Calculated properties

A surface Hf atom (bonded to 4 O, and to S of the adsorbate; 0.8 Å below the adsorbate-free surface's top heavy atom) beside reacted H2S (split into SH (on Hf) and H (on O)) on bare monoclinic HfO2(001) (coverage 0.95 per nm²) was studied in r2SCAN+rVV10 (remark: the surface is metastable, as it has a lower form; other products may be lower), where its minimum bond distance r_min(Hf–O) equals 1.91 angstrom, its longest Hf–O bond length equals 2.17 angstrom and its length of the Hf-S bond to the adsorbed species equals 2.51 angstrom.